First-principles data

r²SCAN gives ZrSnSe3 [Pnma] a magnetic moment per atom of 0.00 μ_B/atom.